Calculated properties

crystal, symmetry, functional, remark, result
monoclinic CsSr4YAs4, P2_1/c, DFT (r2SCAN), -, theoretical lowest direct bandgap 1.15 eV
Mn2Fe2OsF15, R-3c, r2SCAN+U, -, maximum local magnetic moment 4.07 μ_B; saturation magnetisation μ_0M_s 0.00 T
SrNi2B2, Cmcm, DFT (r2SCAN), -, mass density 5.02 g/cc; cohesive energy 5.09 eV per atom; D(E_F) 0.335 per eV per atom
monoclinic ScV2O6, Cm, hybrid DFT (HSE06), the magnetic order is undecided, maximum local magnetic moment 0.69 μ_B; saturation magnetisation μ_0M_s 0.10 T; ferromagnetic stabilization energy relative to the lowest competing magnetic order 0.0 meV per magnetic atom